Calculated properties

Task: estimate the HSE result for an In vacancy in the interfacial region of pseudomorphic In₀.₅Ga₀.₅As on InP(001) (3.7 Å into the InP from interface 1, at a site bonded to 4 P) (remark: one site in one model; one charge is only metastable; the defect moves or rebonds away from this site; not converged with the cell's size; this method missed its lab check).
Answer: trap energy ET − EV for the 0/-1 transition, with respect to the In₀.₅Ga₀.₅As valence band 0.72 eV, distance below the In₀.₅Ga₀.₅As CBM of the Fermi level at which charge states 0 and -1 have equal formation energy -0.20 eV, trap energy ET − EV for the 0/-1 transition, with respect to the InP valence band 1.18 eV and distance below the InP CBM of the Fermi level at which charge states 0 and -1 have equal formation energy 0.14 eV

Q: What does HISS give for defect complex of N_O and H near the interface of amorphous Al₂O₃ on amorphous InGaZnO₄ (6.5 Å into the amorphous InGaZnO4 from interface 1) (remark: one site in one model; the passivant doesn't stay bonded at the defect; not checked against measurements)?
A: The detachment energy of hydrogen as a free atom, with the charge state staying at 0 is 4.16 eV and the E_bind of H (isolated-atom reference, positive = stable against loss of the atom), EF at the amorphous InGaZnO₄ CBM is 2.74 eV.

Q: What does r²SCAN molecular dynamics give for the recoil ejection of HfBr from the surface of bare a-HfO₂ modified by 2:1 Br-for-O replacement (2.5/nm²) (kick along the outward normal to the group HfBr as a whole with ligands that it shared with its neighbours, which has 3 Hf-O, 3 Hf-Br and 1 Br-Hf bonds to the surface and whose Hf lies 1.62 Å below the highest atom, 1.19 nm² cell at 0 K, one trajectory after a recoil of 20.29 eV) (remark: a learned potential made the glass)?
A: The change in potential energy ΔU at t = 132.77 fs is 10.01 eV, the change in potential energy ΔU at t = 168.73 fs is 11.95 eV, the change in potential energy ΔU at t = 207.73 fs is 12.37 eV and the change in potential energy ΔU at t = 249.72 fs is 14.06 eV.

Q: What does r²SCAN+rVV10 give for one Kr atom in amorphous hydrogenated silicon carbonitride (a-SiCN:H) containing 21 at.% hydrogen (Si₄₆N₃₂C₂₆H₂₈ model) (at one cell's bottleneck, in a ring of 10 Si, 7 C and 3 N atoms, centred 1.73 Å from the nearest atom of the undisturbed glass, closest contact Kr to H 2.34 Å, at the transition state) (remark: the glass is a bond-switching model)?
A: The guest harm. vib. freq. (highest, glass fixed) is 170 1/cm and the 2nd highest harmonic normal-mode frequency of the gas species with the glass network fixed is 60 1/cm.

Q: What does HSE give for a defect pair of a P atom occupying a Si lattice site and a Ge vacancy in zinc-blende Si₀.₅Ge₀.₅ (an ordered alloy, net spin 0 μB at charge -1 and 1 μB at charge -2) (remark: the same atoms are lower as another defect; such energies were too low in their lab check)?
A: The vertical excitation energy from the defect level to the CBM, initial charge state -2 is 0.20 eV and the vertical emission energy for radiative hole capture at charge state -2 is 0.89 eV.

Task: estimate the r²SCAN+rVV10 result for one Kr atom in vitreous TiSi₂O₆ (at one cell's lowest site, centred 3.24 Å from the nearest atom of the undisturbed glass, closest contact Kr to O 3.35 Å, at rest) (remark: a learned potential made the glass; bonds of the glass change).
Answer: guest harm. vib. freq. (highest, glass fixed) 60 1/cm, 2nd highest harmonic normal-mode frequency of the gas species with the glass network fixed 50 1/cm and harmonic vibrational frequency of the guest's 3rd highest mode with the glass atoms frozen 30 1/cm

Q: What does harmonic transition-state theory on r²SCAN+rVV10//rev-vdW-DF2 give for the reaction Rh(CH2CHCHCH2)(Cp)* → Rh(Cp)* + CH2CHCHCH2* on Rh(211) precovered with 11.2 H per nm² (1.78 nm² cell) (remark: the same calculation in rev-vdW-DF2 missed its lab check on clean surfaces' barriers; the slab's lower magnetic state isn't used; may be too fast, as any rise to the separated fragments isn't counted)?
A: The log10(k1/s⁻¹), forward step, T = 200 °C is 13.0, the log10(k1/s⁻¹), forward step, T = 300 °C is 13.1, the log10(k1/s⁻¹), forward step, T = 400 °C is 13.1 and the log10 of the reactive uptake coefficient at 300 °C, excluding site blocking by the layer is 0.0.

Task: estimate the DD-r²SCAN result for a Ga atom occupying a Zr lattice site in monoclinic zirconium dioxide (space group #14) (net spin 2 μB at charge +1 and 1 μB at charge 0, in a metastable form at charge +1) (remark: the same atoms are lower as another defect; such values missed their lab check).
Answer: effective vibrational quantum ħΩ at charge +1 along the generalized coordinate Q between charge states +1 and 0 32 meV, Franck–Condon shift dFC in charge state 0, from the geometry of charge state +1 1.32 eV, Huang–Rhys factor in charge state 0, starting from the geometry of charge state +1 32, effective vibrational quantum ħΩ at charge 0 along the generalized coordinate Q between charge states +1 and 0 36 meV and PL FWHM (0 K, electron capture, initial charge +1) 0.58 eV

Task: estimate the r²SCAN result for a Ga-site vacancy close to the Al₂O₃/In₀.₅Ga₀.₅As(001) interface (As-terminated substrate) (5.4 Å into the In0.5Ga0.5As from interface 1, the upper As-terminated (001) face of In0.5Ga0.5As against Al2O3, at a site bonded to 4 As) (remark: one site in one model; not converged with the cell's size; the same calculation in HSE06 missed its lab check).
Answer: U_eff (q = -2) 0.08 eV

Task: estimate the ωB97X-D3(BJ) result for the oxidative addition (OA) saddle point of the gas-phase reaction RhCl(CO) + HBr → RhHBrCl(CO) (triplet path).
Answer: breaking Br–H bond length 1.87 angstrom, Mayer bond order of the breaking Br–H bond 0.31, r(Rh–Br) for the bond being formed 2.45 angstrom, Mayer bond order of the developing rhodium–bromine bond 0.80, r(Rh–H) for the bond being formed 1.57 angstrom and Mayer bond order of the developing rhodium–hydrogen bond 0.64

Q: What does r²SCAN+rVV10 give for a free-standing (001) film of 6 cation layers cut from α-PbO2-type (Pbcn) SnO2 (indexed on a 4.7 × 5.7 × 5.2 Å cell, 2×1 cell, with 3 HF taken up on each face per 54 Å² cell) (remark: not checked against measurements)?
A: The cation interlayer distance d_1,2, counted from the surface and averaged over the two sides of the slab is 2.640 angstrom, the cation interlayer distance d_2,3, counted from the surface and averaged over the two sides of the slab is 2.613 angstrom and the cation interlayer distance d_3,4, counted from the surface and averaged over the two sides of the slab is 2.617 angstrom.

Q: What does B3LYP-D4/C-PCM give for the intermediate in the aqueous oxidation of the Si-Si bond of SiF-Si at a corner of a ten-atom cage cut from silicon and capped with H, as on a (111) face (a cluster model of silicon) by peracetic acid with HF (3 further explicit waters, etchant at 1 mol/L, its parts already together, multistep oxidation; at this point: adduct)?
A: The r(Si–Si_leaving) is 2.354 angstrom, the interatomic distance between Si and O in the new bond is 1.995 angstrom and the angle subtended at the central atom by the added group and the leaving group is 91 °.

Task: estimate the HSE06 on r²SCAN+rVV10 geometries result for (Ca, Zr)-codoped w-GaN with Ca on 16.7% and Zr on 16.7% of cation sites ((0001) film at +2% biaxial strain, one quasi-random Ga32Ca8Zr8N48 cell, lowest unconstrained path found for polarization reversal in 48 formula units) (remark: not checked against measurements).
Answer: activation barrier for ferroelectric switching 65.3 meV per formula unit

Q: What does HSE06-D3(BJ)//r²SCAN+rVV10 give for the etch step (*Ge)(*Si)(*SiCl)SiCl + Cl(g) → (*Ge)(*SiCl)SiCl2 + *Si• (Cl• breaking the Si-Si back bond; Ge in place of one of the site's Si neighbours) on Cl-terminated Si(100)-(2×1), one Cl per dimer atom (1.18 nm² cell) (remark: not checked against measurements; without the halogen atom's spin-orbit coupling)?
A: The initial-state adsorption energy E_ads (negative values indicate binding) is -0.16 eV and the ΔE_rxn (separated reactants → product) is -1.40 eV.

Q: What does r²SCAN-D4/SMD//B3LYP-D4 give for the oxidation of the Si–Ge bond in the SiGe cluster model SiF₃-Ge(SiH₃)₃ by H₂O₂ in aqueous solution (3 further explicit waters, etchant at 1 mol/L, multistep oxidation) (remark: this method missed its lab check; ωB97M-V's barriers for Ge and SiGe are far above those from measured etch rates)?
A: The ΔG‡(25 °C, largest rise from reactants or any earlier minimum) is 28.1 kJ/mol and the decadic logarithm of the Eyring–Polanyi rate per bond in s⁻¹ at 25 °C with etchant at 1 mol dm⁻³ is 7.9.

Q: What does r²SCAN+rVV10 give for one Zr adatom at the triangular-microfaceted B step of the Cu(111) surface (remark: the adatom is metastable, as it's lower once it enters or rearranges the surface)?
A: The energy at the lower step edge relative to the terrace is -1.119 eV.

Task: estimate the PBEsol (partly with r²SCAN force constants) + T-matrix and Boltzmann transport result for interstitial Ti in cubic gallium arsenide (charge +1, 3 unpaired electrons, no free-carrier scattering) (remark: the same calculation in r2SCAN missed its lab check on dopants that give free carriers; the defect's scattering is probably a little low; leaves out scattering by the defect's spin or reorientation).
Answer: κ_lat(300 K) at a defect concentration of 1×10¹⁷ cm⁻³ 35.9 W/(m K), lattice thermal conductivity at 300 K for a defect concentration of 1 × 10¹⁸ cm⁻³ 35.7 W/(m K), phonon thermal conductivity at 300 K and a defect density of 1 × 10¹⁹ cm⁻³ 33.7 W/(m K), lattice thermal conductivity at 300 K for a defect concentration of 1 × 10²⁰ cm⁻³ 24.3 W/(m K) and phonon thermal conductivity at 300 K and a defect density of 1 × 10²¹ cm⁻³ 11.6 W/(m K)

Task: estimate the LC-ωPBE-D3(BJ)/SMD//B3LYP-D4 result for the aqueous reaction HOCl + H16OSi10 (SMILES O[SiH]1[SiH]2[SiH2][SiH]3[SiH2][SiH]([SiH2]2)[SiH2][SiH]1[SiH2]3) → HCl + H16O2Si10 (SMILES O[SiH]1O[SiH]2[SiH2][SiH]3[SiH2][SiH]([SiH2]2)[SiH2][SiH]1[SiH2]3) (undissociated molecules at 1 mol/L in pure water, no explicit solvent) (remark: checked against only a few measurements).
Answer: Gibbs free energy of reaction at 25 °C -406.7 kJ/mol

Q: What does RPBE on r²SCAN geometries give for Nb migration by the interstitial mechanism in Ta4N3 (space group I4/mmm) (vacancy-ordered rock-salt structure) (remark: not checked against measurements)?
A: The barrier to migration parallel to the (001) plane is 1.88 eV, the Em (3D) is 2.47 eV and the transition-state solution energy of Nb, highest saddle, vs. elemental bulk Nb is 10.37 eV.

Task: estimate the TASK on r²SCAN geometries result for Hf-doped MgZnO₂ (Pmc2₁), 12.5% Hf_Zn, 2.6×10²¹ cm⁻³ (ordered alloy, periodic array of neutral dopants, at the undoped r2SCAN lattice, no spin-orbit coupling) (remark: not checked against measurements; the host is distorted throughout the cell).
Answer: centre of the Hf d level in the conduction band measured from the top of the valence band 7.32 eV, E_min − E_VBM for the Hf d level in the conduction band 6.31 eV, upper edge of the Hf d level in the conduction band relative to the VBM 8.64 eV, occupancy of the Hf d level in the conduction band 0.0 % and Hf contribution to the Hf d-derived level in the conduction band 55 %

Q: What does RPBE//rev-vdW-DF2 give for Rh(CH2CHCH2)(CO)2 adsorbed on Si-terminated MnP-type RhSi(011) (axes b < a < c) precovered with 7.6 Cl per nm² (1.58 nm² cell) (remark: the same calculation in rev-vdW-DF2 missed its lab check on clean surfaces; the layer rearranges into a higher form than its reference, and a lower one may exist)?
A: The E_ads (negative if bound) is 2.06 eV and the E_ads − E_ads(clean surface), positive if weaker is 3.09 eV.

Task: estimate the r²SCAN result for a Si dangling bond (backed by three N) with P in place of the Si near the interface of SiO2 on Si3N4 (model 2) (2.3 Å into the amorphous Si3N4 from interface 1) (remark: one site in one model; the defect moves or rebonds away from this site; its depth differs with its charge; the same calculation in HSE06 missed its lab check).
Answer: (0/-2) charge transition level above the VBM of amorphous Si₃N₄ 2.47 eV

Task: estimate the r²SCAN result for S at the coincidence boundary between Ru (0001) and hexagonal wurtzite AlN (0001̄) terminated by N (substituting for Ru 1.0 Å from the interface plane, one solute atom per 0.76 nm², matched at 4:3 surface cells, rotated by 30°, AlN strained by 0.5% and 0.5%) (remark: not checked against measurements; an idealized interface, with no sites tried inside the AlN).
Answer: segregation energy ΔE_seg from a bulk Ru substitutional site (negative if bound) -1.80 eV

Q: What does HSE06 on r²SCAN geometries give for an O atom (bonded to 2 Ga; to 1 In and 2 Ga without the defect; 3.98 Å from the defect) at an O vacancy (charge +2; the missing O was bonded to 1 In and 2 Ga; nearest metals Ga at 1.9 Å, In at 2.2 Å, Ga at 2.3 Å, Ga at 3.2 Å and Ga at 3.3 Å) in amorphous In-Ga oxide (In:Ga = 1:5) (remark: such values missed their lab check; a learned potential made the glass)?
A: The ¹⁷O QCC (C_Q) is -5.91 MHz.

Q: What does ωB97X-D3(BJ) give for the saddle point of the gas-phase protolysis reaction WOF₄ + (CH₃)₃CNH₂ → WO((CH₃)₃CNH)F₃ + HF (singlet path)?
A: The breaking W–F bond length is 2.60 angstrom, the Mayer bond order of the breaking W–F bond is 0.15, the breaking H–N bond length is 2.19 angstrom, the Mayer bond order of the breaking H–N bond is 0.04, the r(W–N) for the bond being formed is 1.96 angstrom and the Mayer bond order of the developing tungsten–nitrogen bond is 1.09.

Task: estimate the r²SCAN result for interstitial B at the Σ9 (221)[1-10] symmetric tilt grain boundary in CsCl-type NiAl (one B atom per 0.25 nm² of boundary, pulled along its normal at 0 K with the lateral lattice held, 56-site bicrystal 4.0 Å across at its narrowest with boundaries 14 Å apart) (remark: not checked against measurements; a lower structure of the boundary may exist; the boundary with B gave way in part first, so it may depend much on the loading steps).
Answer: ideal tensile strength change Δσ_max/σ_max(clean GB) -17.6 %

Task: estimate the B3LYP-D4/C-PCM with no outer waters result for the [Zr(C₇H₃NO₄)(OH)₂(H₂O)₂] species in an aqueous medium (pentagonal bipyramidal, singlet, ligand bound by 2 carboxyl O and 1 ring N; ligand, in any protonation state: dipicolinate).
Answer: shortest distance from Zr to a coordinated carboxyl O atom 2.199 angstrom, max r(Zr–O) for bound carboxyl O 2.219 angstrom, Zr–N_ring bond distance 2.337 angstrom, shortest Zr–OH bond length 1.976 angstrom, maximum Zr–OH bond distance 2.033 angstrom and shortest zirconium–water bond length 2.305 angstrom

Q: What does r²SCAN with half a core hole give for an O atom (neighbours Ga at 1.93 Å (which has 4 O), Zn at 1.94 Å (4 O), Ga at 2.00 Å (3 O), Zn at 2.07 Å (4 O); 1.7 Å from the defect) at an O vacancy (charge 0; the missing O was bonded to 2 Ga and 1 Zn; nearest metals Ga at 1.4 Å, Zn at 1.8 Å, Ga at 2.0 Å, Zn at 3.1 Å and Zn at 3.2 Å) in amorphous Ga-Zn mixed oxide with a molar Ga-to-Zn ratio of 1:1 (1 eV broadening, energy scale calibrated to ZnO's measured peak) (remark: not checked against measurements; a learned potential made the glass)?
A: The O K-edge σ_abs at peak 1 of 4 is 0.96 Mb, the absolute height of the 2nd of 4 peaks in the oxygen K-edge absorption spectrum is 1.16 Mb, the O K-edge XAS peak height (absolute cross section, 3rd of 4 peaks) is 0.85 Mb and the O K-edge absorption cross section at the 4th of 4 peaks is 0.70 Mb.

Task: estimate the r²SCAN+rVV10//rev-vdW-DF2 result for HCN on N/Ir(111) at an N precoverage of 3.9 atoms/nm² (1.03 nm² cell) (remark: the same calculation in rev-vdW-DF2 missed its lab check on clean surfaces).
Answer: E_ads (negative if bound) -1.22 eV and E_ads − E_ads(clean surface), positive if weaker 0.44 eV

Q: What does TASK on r²SCAN geometries give for 3C-SiC (F-43m) with Mg on 1.56% of the C sites (7.6×10²⁰ cm⁻³) (periodic array of neutral dopants, at the undoped r2SCAN lattice, site symmetry 3m, no spin-orbit coupling) (remark: not checked against measurements; another form is close in energy, and other methods may prefer it)?
A: The unfolded valence-band group velocity relative to the undoped host at the one-hole-per-dopant Fermi level is 0.90, the retained unfolding weight (valence band, at the level for 1 hole per dopant) is 83 %, the Mg contribution to the valence band at the one-hole-per-dopant level is 0.1 % and the valence-band character on the replaced host atom in the undoped crystal at the one-hole-per-dopant Fermi level is 1.1 %.

Task: estimate the RPBE//rev-vdW-DF2 result for acac ligand loss from AlH₂(acac)* to give AlH₂* and acac* on RuAl(110) with Al/Ru termination (acac: acetylacetonate) (remark: this method puts whole depositions too far uphill).
Answer: energy change of the surface reaction, each species adsorbed on its own 2.13 eV

Task: estimate the PBEsol on HSE06 geometries result for a defect pair of a Mg atom occupying a Si lattice site and interstitial O in 4H-silicon carbide (4H polytype, charge +1, spin 1/2, on the quasi-cubic site of Si, about C1 symmetry, nucleus: Si with 4 C at 1.86 to 1.88 Å, 1.86 Å from the atom with the most spin, the higher in isotropic coupling's size of 2 such) (remark: the isotropic part lacks core polarization).
Answer: isotropic hyperfine interaction with the ²⁹Si nucleus 16.3 MHz and axial spin-dipolar term b of the ²⁹Si A-tensor (A∥ = a_iso + 2b) 0.43 MHz